According to hybrid DFT (HSE06), Al on C's site in 4H-SiC in P63mc (4H polytype, hexagonal (h) C site, charge +3, 2 unpaired electrons, Al relaxed off the site, like an interstitial beside a vacancy) (remark: its small supercell probably lowers the symmetry; from a small supercell, whose images affect the defect strongly) has a distance r(Al–C) to the 3 nearest C atoms adjacent to Al or to its site before relaxation of 2.04 angstrom, an Al–C stretching force constant for the 3 nearest C atoms among the neighbors of Al and of its initial site of 5.7 eV/Å², a distance r(Al–Si) to the 3 nearest Si atoms adjacent to Al or to its site before relaxation of 2.25 angstrom, an Al–Si stretching force constant for the 3 nearest Si atoms among the neighbors of Al and of its initial site of 12.1 eV/Å², a 4th shortest Al···Si contact distance among Si atoms adjacent to Al or to its initial position of 3.56 angstrom and a radial force constant for the 4th shortest Al–Si contact (counting Si atoms neighbouring Al or its unrelaxed site) of 0.6 eV/Å².